Calculated properties

bare amorphous Al2O3, surface Al atom (bonded to 3 O, and to Cl of the adsorbate; 0.1 Å below the adsorbate-free surface's top heavy atom) beside reacted HCl (split into Cl (on Al) and H (on O)), coverage 0.90 per nm² | PBEsol ΔSCF on r²SCAN+rVV10 geometries (remark: its lab check passed, but had no case like this; one small patch, and a learned potential made the glass; its calibration, in a metal, may not carry over; other products may be lower) | Al 2p3/2 core-level binding energy (CLBE, from the surface's pre-adsorption vacuum level, aligned to one measured peak) 79.74 eV